DFT results

When ordered Sc0.5Al0.5N(11-20) (space group R-3m, #166) (slab thickness = 9.1 Å) is calculated with PBEsol, the mean distance to the nearest neighbour is 1.992 Å, the distance between the film's outermost nuclei is 7.665 Å and the shortest distance between two atoms is 1.916 Å. We ran WC on the (100) surface of TiCrO4 (titanium chromium oxide) (space group Pmn2_1, #31) (slab thickness = 5.8 Å) and found that its ionization potential is 5.43 eV.